Relaxed structures from a DFT study of Cd on Ga's site next to a vacancy of Ga in GaP (F-43m)

They can include metastable forms and reference structures, such as a clean host or a free molecule. Learned potentials proposed many of the starting structures, and made any amorphous part.

A periodic cell (CdGa126P128, charge -2), relaxed in DD-r2SCAN (10.7% exact exchange):
255
Lattice="-10.8878 10.8878 10.8878 10.8878 -10.8878 10.8878 10.8878 10.8878 -10.8878" pbc="T T T"
P 9.517 9.531 -6.832
Ga 8.175 8.171 -5.462
Ga 13.597 8.165 -5.463
Ga 10.874 10.889 -5.469
P 6.804 4.089 -4.091
P 4.094 6.82 -4.09
P 9.527 6.801 -4.091
P 6.813 9.53 -4.089
P 12.233 9.527 -4.097
P 4.083 12.24 -4.073
P 6.796 14.977 -4.083
Ga 5.43 2.73 -2.731
Ga 10.9 2.719 -2.72
Ga 8.166 5.446 -2.726
Ga 13.607 5.458 -2.717
Ga 5.453 8.173 -2.725
Ga 10.875 8.173 -2.727
Ga 2.725 10.882 -2.714
Ga 8.16 10.901 -2.727
Ga 5.428 13.625 -2.719
Ga 16.399 2.721 -2.613
P 6.794 1.369 -1.365
P 4.086 4.105 -1.363
P 9.528 4.083 -1.363
P 14.962 4.118 -1.355
P 1.366 6.811 -1.351
P 6.809 6.81 -1.359
P 12.233 6.818 -1.362
P 4.091 9.526 -1.352
P 9.513 9.533 -1.361
P 6.797 12.26 -1.358
P 4.057 14.99 -1.361
P 1.371 12.24 -1.346
Ga 2.689 2.718 -0.05
Ga 16.38 0.105 -0.045
Ga 8.159 2.727 -0.002
Ga 13.621 2.739 0
Ga 18.941 2.724 -0.039
Ga 5.445 5.454 0.004
Ga 10.881 5.451 0.003
Ga 2.731 8.163 0.015
Ga 8.161 8.171 0.008
Ga 13.589 8.18 0.005
Ga 0.03 10.878 0.031
Ga 5.45 10.89 0.012
Ga 10.87 10.888 0.01
Ga 2.725 13.613 0.016
Ga 5.441 16.32 0.01
Ga 2.683 19.056 -0.002
P 9.523 1.347 1.341
P 4.05 1.363 1.337
P 1.348 4.078 1.348
P 4.07 17.685 1.344
P 1.291 20.392 1.292
P 14.963 1.375 1.365
P 20.281 1.439 1.385
P 6.799 4.088 1.369
P 12.242 4.087 1.358
P -1.352 6.811 1.366
P 4.095 6.815 1.387
P 9.522 6.81 1.369
P 1.413 9.533 1.414
P 6.809 9.532 1.378
P 12.234 9.534 1.372
P -1.347 12.24 1.372
P 9.523 12.249 1.379
P 4.101 12.253 1.386
P 1.353 14.984 1.354
P 6.807 14.962 1.378
Ga 2.652 -0.023 2.653
Ga 8.157 -0.008 2.707
Ga 13.616 0.011 2.713
Ga 19.02 0.014 2.703
Ga -0.051 2.718 2.69
Ga 5.42 2.71 2.705
Ga 10.888 2.7 2.698
Ga 16.326 2.742 2.713
Ga 2.711 5.433 2.711
Ga 8.165 5.449 2.737
Ga 13.606 5.449 2.72
Ga 0.014 8.163 2.732
Ga 10.874 8.174 2.745
Ga -2.715 10.882 2.726
Ga 0.015 13.613 2.726
Ga 2.725 16.329 2.725
Ga -0.003 19.056 2.684
Ga 5.461 8.176 2.762
Ga 2.801 10.887 2.802
Ga 8.18 10.874 2.76
Ga 5.468 13.591 2.77
P 4.048 -1.354 4.049
P 6.794 -4.074 4.076
P 12.255 -4.055 4.064
P 9.524 -1.359 4.073
P 14.98 -1.355 4.067
P 6.789 1.347 4.065
P 1.336 1.363 4.05
P 12.247 1.356 4.081
P 17.667 1.366 4.09
P 9.521 4.04 4.054
P -1.364 4.105 4.087
P 4.078 4.08 4.078
P 14.963 4.09 4.088
P -4.091 6.82 4.095
P 1.386 6.815 4.096
P 6.82 6.819 4.122
P 12.245 6.795 4.082
P -1.353 9.526 4.092
P 9.541 9.529 4.125
P -4.074 12.24 4.084
P 1.385 12.253 4.102
P 6.873 12.261 4.142
P -1.361 14.99 4.058
P 4.094 14.972 4.095
P 1.344 17.685 4.071
P 4.221 9.557 4.222
Ga 10.898 -5.41 5.423
Ga 8.164 -2.722 5.44
Ga 13.622 -2.71 5.43
Ga 5.422 -0.014 5.423
Ga 10.889 -0.005 5.44
Ga 16.329 0.004 5.445
Ga -2.732 2.73 5.431
Ga 2.704 2.71 5.421
Ga 8.157 2.695 5.43
Ga 13.621 2.708 5.443
Ga 5.445 5.436 5.445
Ga 10.918 5.361 5.398
Ga 0.003 5.454 5.446
Ga -2.72 13.625 5.429
Ga 0.01 16.32 5.442
Ga 5.464 -5.45 5.465
Ga 16.317 5.456 5.45
Ga 8.227 8.13 5.514
Ga -2.726 8.173 5.454
Ga 2.761 8.176 5.462
Ga 13.573 8.183 5.461
Ga 0.011 10.89 5.451
Ga 2.769 13.591 5.469
Ga 5.661 10.933 5.662
P 9.553 6.657 6.745
P 6.814 -6.808 6.814
P 12.252 -6.754 6.776
P 4.075 -4.074 6.795
P 9.525 -4.072 6.804
P 6.797 -1.358 6.798
P 12.254 -1.36 6.804
P 4.064 1.347 6.79
P 9.525 1.349 6.804
P -1.365 1.369 6.795
P 6.791 4.044 6.792
P 1.368 4.088 6.8
P 12.263 4.051 6.808
P -1.36 6.81 6.81
P 4.121 6.819 6.821
P 14.951 6.816 6.808
P -4.09 9.53 6.813
P 1.377 9.532 6.81
P 12.198 9.538 6.796
P -1.359 12.26 6.798
P 1.377 14.962 6.808
P 9.442 12.186 6.89
P 4.141 12.261 6.874
P 7.213 9.448 7.214
Ga 10.722 8.175 8.078
Ga 8.171 -5.453 8.172
Ga 13.611 -5.43 8.154
Ga 5.439 -2.722 8.164
Ga 10.893 -2.724 8.167
Ga 2.706 -0.008 8.158
Ga 8.169 -0.011 8.17
Ga -0.003 2.727 8.16
Ga 5.429 2.695 8.158
Ga 10.892 2.703 8.171
Ga -2.727 5.446 8.167
Ga 2.736 5.449 8.165
Ga 8.156 5.388 8.157
Ga 13.562 5.479 8.168
Ga 5.513 8.13 8.228
Ga -5.463 8.171 8.176
Ga 0.007 8.171 8.162
Ga -2.727 10.901 8.161
Ga 2.759 10.873 8.181
P 8.93 9.512 8.93
P 6.889 12.185 9.443
P 9.518 -6.821 9.519
P 6.804 -4.072 9.526
P 4.072 -1.359 9.525
P 9.543 -1.359 9.544
P 1.34 1.347 9.523
P 6.803 1.349 9.526
P 4.053 4.04 9.522
P -1.364 4.083 9.529
P 9.53 4.056 9.531
P -4.092 6.801 9.528
P 1.369 6.81 9.522
P 12.166 6.864 9.493
P -6.833 9.531 9.518
P -1.362 9.533 9.514
P 4.124 9.529 9.542
P 1.378 12.249 9.523
P 6.744 6.657 9.554
Cd 10.626 10.904 10.627
Ga 8.077 8.175 10.723
Ga 10.867 -5.46 10.868
Ga 5.422 -5.41 10.899
Ga 8.167 -2.724 10.894
Ga 5.439 -0.005 10.889
Ga -2.721 2.719 10.9
Ga 2.697 2.7 10.889
Ga 8.17 2.703 10.893
Ga 5.397 5.361 10.919
Ga 0.002 5.451 10.882
Ga 10.871 5.464 10.872
Ga -2.728 8.173 10.875
Ga 2.744 8.174 10.875
Ga -5.469 10.889 10.874
Ga 0.01 10.888 10.871
P 4.08 1.356 12.247
P 1.357 4.087 12.243
P -1.363 6.818 12.234
P 4.081 6.795 12.246
P 9.492 6.864 12.167
P -4.098 9.527 12.234
P 1.371 9.534 12.235
P 6.795 9.538 12.199
P 6.775 -6.754 12.253
P 4.063 -4.055 12.256
P 6.803 -1.36 12.255
P 6.807 4.051 12.264
Ga 8.153 -5.43 13.612
Ga 5.43 -2.71 13.623
Ga 2.712 0.011 13.617
Ga -0.001 2.739 13.622
Ga 5.442 2.708 13.622
Ga 2.72 5.449 13.607
Ga -2.718 5.458 13.608
Ga 8.167 5.479 13.563
Ga -5.464 8.165 13.598
Ga 0.004 8.18 13.59
Ga 5.46 8.183 13.573
P 4.067 -1.355 14.981
P 1.364 1.375 14.964
P -1.356 4.118 14.963
P 4.087 4.09 14.964
P 6.808 6.816 14.952
Ga 5.444 0.004 16.329
Ga 2.712 2.742 16.327
Ga 5.45 5.456 16.317
Ga -0.046 0.105 16.381
Ga -2.614 2.721 16.4
P 4.089 1.366 17.668
Ga -0.04 2.724 18.942
Ga 2.702 0.014 19.021
P 1.384 1.439 20.281

A periodic cell (CdGa126P128, charge -3, net moment 1 μB), relaxed in DD-r2SCAN (10.7% exact exchange):
255
Lattice="-10.8878 10.8878 10.8878 10.8878 -10.8878 10.8878 10.8878 10.8878 -10.8878" pbc="T T T"
P 9.522 9.529 -6.825
Ga 8.175 8.172 -5.46
Ga 10.88 10.886 -5.464
Ga 8.156 13.614 -5.454
Ga 13.611 8.157 -5.449
P 6.806 4.087 -4.088
P 4.091 6.817 -4.089
P 9.528 6.803 -4.088
P 14.972 6.8 -4.084
P 6.809 9.53 -4.089
P 12.243 9.525 -4.092
P 4.075 12.247 -4.074
P 9.523 12.25 -4.091
P 6.799 14.975 -4.081
Ga 10.898 2.716 -2.716
Ga 8.167 5.446 -2.725
Ga 13.615 5.441 -2.712
Ga 5.45 8.172 -2.726
Ga 10.883 8.169 -2.724
Ga 2.719 10.885 -2.716
Ga 8.164 10.893 -2.726
Ga 5.439 13.613 -2.718
Ga 16.407 2.671 -2.63
P 6.796 1.363 -1.364
P 4.098 4.109 -1.366
P 9.527 4.083 -1.362
P 14.974 4.09 -1.363
P 1.36 6.803 -1.359
P 6.814 6.815 -1.361
P 12.242 6.81 -1.362
P 4.086 9.526 -1.357
P 9.523 9.531 -1.36
P 1.363 12.246 -1.353
P 6.804 12.25 -1.358
P 4.077 14.972 -1.358
Ga 16.399 0.085 -0.06
Ga 2.708 2.727 -0.046
Ga 8.159 2.721 -0.004
Ga 13.625 2.73 0.003
Ga 18.949 2.703 -0.035
Ga 10.884 5.449 0.005
Ga 5.45 5.456 -0.003
Ga 16.31 5.459 0.008
Ga 2.721 8.159 0.002
Ga 8.166 8.174 0.009
Ga 13.593 8.177 0.006
Ga 0.011 10.881 0.011
Ga 5.448 10.885 0.011
Ga 10.878 10.891 0.01
Ga 2.728 13.607 0.013
Ga 5.452 16.316 0.011
Ga 2.709 19.044 0.014
P 4.059 1.36 1.346
P 9.524 1.354 1.35
P 14.973 1.361 1.359
P 20.304 1.452 1.409
P 1.35 4.075 1.351
P 6.8 4.081 1.358
P 12.246 4.084 1.36
P -1.36 6.803 1.36
P 4.085 6.808 1.368
P 9.525 6.809 1.368
P 1.379 9.528 1.38
P 6.808 9.529 1.374
P 12.237 9.532 1.371
P -1.354 12.246 1.363
P 4.093 12.248 1.377
P 9.525 12.247 1.375
P 1.362 14.972 1.362
P 6.811 14.958 1.374
P 4.091 17.674 1.358
P 1.358 20.369 1.358
Ga 2.689 -0.029 2.69
Ga 8.16 -0.005 2.715
Ga 13.618 0.011 2.713
Ga 19.031 0.02 2.705
Ga -0.047 2.727 2.709
Ga 5.424 2.711 2.707
Ga 10.886 2.713 2.71
Ga 16.324 2.735 2.713
Ga 2.708 5.433 2.708
Ga 8.157 5.444 2.725
Ga 13.6 5.453 2.727
Ga 0.002 8.159 2.721
Ga 5.444 8.167 2.742
Ga 10.868 8.182 2.75
Ga -2.716 10.885 2.72
Ga 0.012 13.607 2.729
Ga 2.732 16.322 2.733
Ga 0.014 19.044 2.71
Ga 2.757 10.877 2.757
Ga 8.17 10.884 2.761
Ga 5.47 13.584 2.762
P 12.253 -4.064 4.066
P 4.077 -1.361 4.077
P 9.525 -1.361 4.078
P 14.976 -1.358 4.073
P 1.345 1.36 4.06
P 6.795 1.355 4.074
P 12.246 1.358 4.082
P 17.667 1.364 4.094
P -1.367 4.109 4.099
P 4.075 4.078 4.076
P 9.521 4.061 4.065
P 14.962 4.089 4.088
P -4.09 6.817 4.092
P 1.367 6.808 4.085
P 6.809 6.803 4.089
P 12.241 6.805 4.087
P -1.357 9.526 4.086
P 4.136 9.543 4.136
P 9.527 9.531 4.119
P -4.075 12.247 4.076
P 1.376 12.248 4.094
P 6.833 12.246 4.13
P -1.359 14.972 4.078
P 4.094 14.962 4.095
P 1.358 17.674 4.092
Ga 8.168 -2.729 5.445
Ga 13.617 -2.714 5.432
Ga 5.438 -0.009 5.439
Ga 10.886 -0.001 5.442
Ga 16.322 0.006 5.446
Ga 2.706 2.711 5.425
Ga 8.157 2.714 5.437
Ga 13.608 2.721 5.446
Ga 5.437 5.445 5.437
Ga 10.881 5.418 5.427
Ga 16.319 5.453 5.449
Ga 2.742 8.167 5.444
Ga 0.011 10.885 5.449
Ga -2.719 13.613 5.44
Ga 5.468 -5.468 5.468
Ga -0.004 5.456 5.45
Ga -2.727 8.172 5.451
Ga 8.13 8.189 5.497
Ga 13.577 8.187 5.465
Ga 2.761 13.584 5.471
Ga 0.011 16.316 5.452
Ga 5.574 10.84 5.574
P 12.253 -6.766 6.779
P 9.525 -4.085 6.804
P 6.805 -1.362 6.805
P 12.25 -1.362 6.804
P 4.073 1.355 6.796
P 9.524 1.358 6.804
P 1.358 4.081 6.8
P 6.796 4.07 6.796
P 12.248 4.075 6.805
P -1.362 6.815 6.815
P 4.088 6.803 6.81
P 9.522 6.751 6.762
P 14.958 6.811 6.808
P -4.09 9.53 6.809
P 1.374 9.529 6.808
P 12.213 9.533 6.809
P 4.13 12.246 6.834
P -1.358 12.25 6.805
P 6.815 14.947 6.816
P 1.373 14.958 6.811
P 9.437 12.158 6.922
P 6.98 9.558 6.981
Ga 5.497 8.189 8.131
Ga 8.171 -5.472 8.172
Ga 13.61 -5.437 8.152
Ga 5.444 -2.729 8.168
Ga 10.888 -2.73 8.163
Ga 2.714 -0.005 8.161
Ga 8.168 -0.005 8.169
Ga -0.005 2.721 8.16
Ga 5.436 2.714 8.158
Ga 10.886 2.72 8.17
Ga -2.725 5.446 8.168
Ga 2.724 5.444 8.157
Ga 8.157 5.44 8.158
Ga 13.591 5.456 8.174
Ga -5.461 8.172 8.175
Ga 0.009 8.174 8.167
Ga 10.797 8.163 8.152
Ga -2.727 10.893 8.165
Ga 2.76 10.884 8.171
Ga -5.455 13.614 8.157
P 9.26 9.481 9.261
P 6.921 12.158 9.438
P 9.521 -6.832 9.521
P 6.803 -4.085 9.526
P 4.077 -1.361 9.525
P 9.532 -1.363 9.533
P 1.35 1.354 9.525
P 6.804 1.358 9.525
P -1.362 4.083 9.528
P 4.064 4.061 9.522
P 9.525 4.079 9.526
P -4.089 6.803 9.529
P 1.368 6.809 9.525
P 6.761 6.751 9.523
P 12.226 6.819 9.516
P -6.826 9.529 9.523
P -1.361 9.531 9.524
P 4.118 9.531 9.528
P 1.375 12.247 9.526
Cd 10.738 10.897 10.738
Ga 8.151 8.163 10.798
Ga 10.866 -5.47 10.867
Ga 8.162 -2.73 10.888
Ga 5.441 -0.001 10.887
Ga -2.716 2.716 10.899
Ga 2.71 2.713 10.887
Ga 8.169 2.72 10.887
Ga 0.005 5.449 10.884
Ga 5.426 5.418 10.882
Ga 10.885 5.455 10.886
Ga -2.725 8.169 10.884
Ga 2.749 8.182 10.868
Ga -5.465 10.886 10.881
Ga 0.01 10.891 10.879
P 4.081 1.358 12.247
P 1.359 4.084 12.247
P 6.804 4.075 12.249
P -1.363 6.81 12.243
P 4.086 6.805 12.242
P 9.515 6.819 12.226
P -4.092 9.525 12.243
P 1.37 9.532 12.238
P 6.808 9.533 12.214
P 6.778 -6.766 12.254
P 4.065 -4.064 12.253
P 6.803 -1.362 12.25
Ga 8.151 -5.437 13.611
Ga 5.431 -2.714 13.618
Ga 2.712 0.011 13.619
Ga 0.002 2.73 13.626
Ga 5.445 2.721 13.608
Ga -2.713 5.441 13.616
Ga 2.726 5.453 13.601
Ga 8.173 5.456 13.592
Ga -5.45 8.157 13.611
Ga 0.006 8.177 13.594
Ga 5.464 8.187 13.578
P 4.072 -1.358 14.977
P 1.358 1.361 14.974
P -1.363 4.09 14.975
P 4.087 4.089 14.963
P -4.085 6.8 14.973
P 6.807 6.811 14.958
Ga 5.446 0.006 16.323
Ga 2.712 2.735 16.325
Ga 0.007 5.459 16.31
Ga 5.449 5.453 16.32
Ga -0.06 0.085 16.4
Ga -2.63 2.671 16.408
P 4.094 1.364 17.668
Ga -0.036 2.703 18.95
Ga 2.704 0.02 19.032
P 1.408 1.452 20.305

A periodic cell (CdGa126P128, charge -4), relaxed in DD-r2SCAN (10.7% exact exchange):
255
Lattice="-10.8878 10.8878 10.8878 10.8878 -10.8878 10.8878 10.8878 10.8878 -10.8878" pbc="T T T"
Ga 10.887 8.179 -8.166
Ga 8.172 10.895 -8.153
P 6.798 6.815 -6.769
P 12.24 6.807 -6.8
P 9.534 9.523 -6.813
P 6.8 12.245 -6.801
Ga 10.875 10.895 -5.451
Ga 8.173 13.6 -5.452
Ga 16.326 5.445 -5.445
Ga 10.855 5.471 -5.418
Ga 13.598 8.172 -5.44
Ga 8.109 8.257 -5.387
Ga 5.519 10.826 -5.368
P 6.795 4.116 -4.074
P 12.24 4.097 -4.073
P 9.49 6.815 -4.076
P 12.236 9.527 -4.081
P 9.522 12.245 -4.079
P 4.184 6.908 -3.959
P 6.7 9.407 -3.978
Ga 8.089 10.826 -2.797
Ga 10.88 2.732 -2.708
Ga 5.437 2.763 -2.716
Ga 13.599 5.452 -2.712
Ga 10.846 8.168 -2.721
Ga 5.451 13.581 -2.729
Ga 2.726 16.32 -2.717
Ga 8.09 5.517 -2.639
Ga 2.83 10.845 -2.647
P 4.358 9.501 -1.636
P 6.68 6.908 -1.462
P 1.364 1.37 -1.363
P 6.805 1.372 -1.361
P 4.087 4.119 -1.366
P 9.521 4.087 -1.367
P 14.969 4.084 -1.36
P 12.235 6.809 -1.36
P 9.488 9.521 -1.367
P 1.365 12.241 -1.363
P 6.826 12.254 -1.368
P 4.084 14.96 -1.362
P 1.363 17.691 -1.358
Ga 8.082 8.094 -0.065
Cd 2.852 8.259 -0.13
Ga 5.368 10.845 -0.108
Ga 0.005 0.011 -0.004
Ga 5.449 0.013 -0.001
Ga 10.901 -0.009 0.008
Ga 16.33 -0.007 0.011
Ga 8.185 2.721 0.008
Ga 13.613 2.717 0.009
Ga 19.048 2.714 -0.007
Ga 2.744 2.757 -0.022
Ga 10.869 5.441 0.005
Ga 5.536 5.489 -0.036
Ga 13.599 8.163 -0.005
Ga 0.004 10.906 0.028
Ga 10.853 10.866 -0.024
Ga 2.716 13.591 0.006
Ga 8.162 13.604 -0.028
Ga -0.006 16.334 0.01
Ga 5.439 16.32 -0.005
P 6.782 9.526 1.323
P 6.806 -1.358 1.361
P 12.257 -1.364 1.372
P 17.69 -1.361 1.373
P 9.541 1.349 1.365
P -1.359 1.365 1.358
P 4.084 1.37 1.358
P 14.971 1.357 1.37
P 1.369 4.096 1.352
P 6.824 4.058 1.364
P 12.249 4.082 1.363
P 4.165 6.733 1.401
P -1.344 6.807 1.353
P 9.517 6.812 1.356
P 12.238 9.523 1.352
P 1.318 9.582 1.403
P 4.085 12.241 1.356
P 9.517 12.244 1.351
P 1.357 14.974 1.365
P 6.804 14.965 1.355
P -1.366 17.695 1.369
P 4.079 17.691 1.358
Ga 10.896 -2.735 2.734
Ga 2.726 0.011 2.716
Ga 8.179 -0.006 2.731
Ga 0.015 2.737 2.706
Ga 5.46 2.724 2.722
Ga 10.901 2.71 2.733
Ga 16.346 2.717 2.728
Ga 2.769 5.448 2.708
Ga 8.172 5.435 2.713
Ga 13.613 5.446 2.718
Ga -2.705 5.454 2.709
Ga 5.459 8.144 2.697
Ga 0.006 8.201 2.715
Ga 10.876 8.153 2.713
Ga -2.724 10.901 2.731
Ga 2.694 10.906 2.717
Ga 8.133 10.86 2.683
Ga -0.014 13.623 2.736
Ga 5.426 13.598 2.707
Ga 2.712 16.334 2.728
Ga 16.33 -2.72 2.764
Ga 13.634 -0.022 2.756
Ga -2.749 16.359 2.754
P 12.253 -4.076 4.092
P 4.081 -1.359 4.083
P 9.537 -1.362 4.09
P 14.976 -1.366 4.121
P 1.363 1.365 4.081
P 6.81 1.352 4.091
P 12.258 1.356 4.092
P -1.355 4.087 4.077
P 4.088 4.062 4.099
P 9.535 4.078 4.088
P 14.975 4.092 4.072
P -4.079 6.807 4.079
P 1.369 6.807 4.065
P 6.827 6.804 4.095
P 12.25 6.806 4.084
P -1.377 9.53 4.098
P 4.082 9.526 4.063
P 9.519 9.526 4.072
P 6.8 12.243 4.071
P -4.088 12.26 4.089
P 1.356 12.274 4.104
P -1.372 14.984 4.094
P 4.081 14.974 4.084
Ga 8.164 -2.729 5.434
Ga 2.729 2.714 5.449
Ga 13.637 2.716 5.447
Ga -5.436 5.44 5.441
Ga 5.454 5.442 5.434
Ga 10.896 5.436 5.45
Ga 0.013 5.454 5.427
Ga 2.726 8.171 5.423
Ga 8.176 8.159 5.445
Ga -0.009 10.901 5.446
Ga 5.433 10.88 5.425
Ga 10.879 10.882 5.431
Ga 8.158 13.601 5.431
Ga 16.249 -5.371 5.519
Ga 13.674 -2.794 5.527
Ga 5.448 -0.005 5.45
Ga 10.927 -0.028 5.476
Ga 8.179 2.713 5.451
Ga -2.729 8.174 5.451
Ga -2.748 13.643 5.469
Ga 2.71 13.629 5.457
P 4.079 -4.08 6.807
P 9.514 -4.084 6.782
P 6.811 -1.363 6.808
P 12.286 -1.362 6.827
P 4.083 1.351 6.815
P 9.539 1.355 6.809
P 14.977 1.366 6.783
P -4.078 4.083 6.8
P 1.364 4.086 6.802
P 6.809 4.08 6.808
P 12.254 4.077 6.805
P -6.803 6.803 6.805
P -1.358 6.807 6.8
P 4.085 6.806 6.797
P 9.536 6.805 6.813
P -4.09 9.532 6.812
P 1.362 9.529 6.799
P 6.802 9.525 6.799
P 4.081 12.25 6.801
P 9.519 12.24 6.799
P -6.805 12.26 6.805
P -1.368 12.26 6.809
P 6.801 14.968 6.8
Ga 13.645 -5.399 8.073
Ga 8.175 -5.446 8.156
Ga 5.448 -2.723 8.167
Ga 10.912 -2.744 8.151
Ga 2.711 -0.007 8.167
Ga 8.185 -0.008 8.177
Ga -0.007 2.717 8.151
Ga 5.446 2.72 8.169
Ga 10.902 2.71 8.184
Ga -2.719 5.44 8.157
Ga 2.725 5.446 8.159
Ga 8.167 5.445 8.171
Ga -5.447 8.167 8.168
Ga 0.002 8.169 8.161
Ga 5.443 8.165 8.162
Ga 10.893 8.167 8.171
Ga -2.726 10.9 8.172
Ga 2.723 10.887 8.164
Ga 8.159 10.883 8.161
Ga 5.441 13.608 8.163
P 12.209 -4.155 9.445
P 9.51 -6.826 9.521
P 6.812 -4.082 9.525
P 4.081 -1.364 9.527
P 9.546 -1.362 9.527
P 1.351 1.357 9.526
P 6.809 1.362 9.529
P -1.35 4.092 9.523
P 4.081 4.084 9.528
P 9.525 4.087 9.528
P -4.084 6.803 9.525
P 1.366 6.81 9.526
P 6.802 6.808 9.53
P -6.804 9.533 9.526
P -1.359 9.529 9.527
P 4.082 9.524 9.528
P 9.526 9.529 9.529
P 1.365 12.246 9.527
P 6.794 12.239 9.527
Ga 10.902 -5.44 10.841
Ga 5.45 -5.442 10.885
Ga 8.187 -2.717 10.884
Ga 5.445 -0.001 10.887
Ga 2.713 2.717 10.884
Ga 8.153 2.741 10.899
Ga 0.003 5.446 10.884
Ga 5.434 5.452 10.899
Ga -8.163 8.17 10.884
Ga -2.723 8.164 10.886
Ga 2.726 8.163 10.899
Ga 8.162 8.172 10.899
P 6.808 -6.802 12.245
P 4.084 -4.078 12.243
P 6.811 -1.358 12.248
P 4.082 1.358 12.245
P 1.359 4.082 12.248
P -1.362 6.806 12.247
P -9.52 9.53 12.242
P 9.505 1.386 12.254
P 6.795 4.097 12.257
P 4.081 6.809 12.262
Ga 5.448 -2.719 13.607
Ga 2.713 -0.009 13.596
Ga -0.012 2.71 13.596
Ga 5.43 2.732 13.617
Ga -2.728 5.436 13.601
Ga 2.716 5.441 13.628
Ga -5.45 8.167 13.604
P 4.083 -1.359 14.969
P 1.357 1.349 14.956
P -1.367 4.078 14.962
P 4.088 4.087 14.976
P -4.092 6.805 14.961
Ga 2.723 -2.724 16.332
Ga 5.438 0.012 16.336
Ga 2.714 2.721 16.312
Ga 0.008 5.435 16.325
P 1.361 -1.358 17.691
P 1.358 4.058 17.673
Ga 2.723 0.013 19.049
Ga 0 2.724 19.037
